DFT results

## Mg6In5Sn (space group Immm)
DFT (r2SCAN) results
average volume per atom: 22.8 Å³/atom

## La2Au3Sn6 (space group Cmcm)
DFT (r2SCAN) results
average volume per atom: 25.7 Å³/atom

## Mg5Ga3 (space group I4/mcm)
DFT (r2SCAN) results
average volume per atom: 20.1 Å³/atom

## Yb2SnGe2 (space group P4/mbm)
DFT (r2SCAN) results
average volume per atom: 23.2 Å³/atom

## Sc4Sb3 (space group C2/m)
DFT (r2SCAN) results
average volume per atom: 25.0 Å³/atom

## FeNi14Ir (space group Amm2)
DFT (r2SCAN) results
average volume per atom: 10.9 Å³/atom

## Cs2Np2ZrSe6 (space group C2/m)
r2SCAN+rVV10 results
average volume per atom: 34.3 Å³/atom

## Cs2SrEuSb2 (space group P-4m2)
r2SCAN+rVV10 results
average volume per atom: 46.2 Å³/atom